Computed values

| Crystal | Symmetry | System | Functional | Remark | Result |
|---|---|---|---|---|---|
| Si(111), with one OH on each top Si atom | - | etch step (*Si)3Si(OH) + HF(g) + H2O(g) → (*Si)3SiF + H2O(g) + H2O(g) (HF replacing OH, with H2O as the proton's relay), 1.15 nm² cell | transition-state theory on HSE06-D3(BJ)//r²SCAN+rVV10 | r2SCAN+rVV10 missed its lab check on barriers; a higher saddle may lie on the way; the products lie above the transition state | log10 of the rate constant of crossing the barrier in s⁻¹ (from the adsorbed state, 25 °C) -5.4; log10 of the rate constant of crossing the barrier in s⁻¹ (from the adsorbed state, 250 °C) 2.4; log10 of the rate constant of crossing the barrier in s⁻¹ (from the adsorbed state, 600 °C) 6.5 |
| wurtzite gallium(III) nitride | P63mc | potassium atom occupying a gallium lattice site, charge +1, spin 3/2, about Cs symmetry, nucleus: Ga with 4 N at 1.93 to 1.95 Å, 1.95 Å from the atom with the most spin, mean of 2 alike | HSE06 | a state with opposed spins is lower; the ground state is unsure | quadrupole coupling eQVzz/h of ⁶⁹Ga 17.5 MHz; field-gradient asymmetry η 0.55; net spin on the atom (in its Voronoi cell) -0.007 electrons; net s spin on the atom (in its PAW sphere) -0.005 electrons; net p spin on the atom (in its PAW sphere) -0.012 electrons; net d spin on the atom (in its PAW sphere) 0.007 electrons |
| tantalum heminitride (Ta2N) | P-31m | carbon interstitial defect, another low-lying site, C displaces N and occupies its site, adjacent to 6 Ta (host N off the lattice sites), 0.04 Å from the nearest ideal N site | r2SCAN | - | vibrational energy ħω of C in the fixed host (lowest of three modes) 83 meV; vibrational energy ħω of C in the fixed host (middle of three modes) 86 meV; vibrational energy ħω of C in the fixed host (highest of three modes) 87 meV |
| Pt(111) clean surface | - | reaction H2O → OH* + H* (dissociative adsorption), slab model with a 1.07 nm² lateral cell | r²SCAN+rVV10 | not checked against measurements; its electronic state is in doubt | adsorption energy before reaction (negative if bound) -0.51 eV; reaction energy (from the separated reactants to the product) 0.17 eV; reaction energy (from the separated reactants to the product, at the best site found) 0.06 eV |
| the reaction Al(CH3CH(CH2)CH3)2(Cp)* → Al(CH3CH(CH2)CH3)(Cp)* + CH3CH(CH2)CH3* on Al/Cu-terminated θ-CuAl2(101) | - | - | RPBE//rev-vdW-DF2 | - | energy of the transition state relative to the gas-phase reactant 0.82 eV |
| amorphous Ga-Zn oxide (Ga:Zn = 5:1) | - | O atom (bonded to 2 Ga and 1 Zn at 1.80 to 1.97 Å), defect-free, quenched sample 7 | HSE06 on r²SCAN geometries | such values missed their lab check; a learned potential made the glass | quadrupole coupling C_Q of ¹⁷O 5.11 MHz |
| the aqueous cleavage of the Si-Ge bond of SiH2(GeH3)-GeH3 (a cluster model of SiGe) by F⁻ | - | 2 further explicit waters, etchant at 1 mol/L, associative path | PBE0-D3(BJ)/SMD//B3LYP-D4 | this method missed its lab check; no saddle was found, so a constrained structure stands in for it; a structure keeps a stray imaginary mode | Gibbs energy of the third transition state relative to the separated reactants (Si-O forms, 25 °C) 68.4 kJ/mol |
| Si-Si scission by F⁻(aq) (Si model cluster: SiH2(SiH3)-SiH3) | - | no further explicit solvent waters, etchant at 1 M, associative pathway | ωB97M-V/SMD//B3LYP-D4 | this method missed its lab check; no saddle was found, so a constrained structure stands in for it; with so few waters the separated reactants lie too high, so the etchant seems too reactive | Gibbs energy of the first transition state relative to the separated reactants (Si-F forms, 25 °C) 0.6 kJ/mol; Gibbs energy of the second transition state relative to the separated reactants (Si-Si breaks, 25 °C) 24.4 kJ/mol |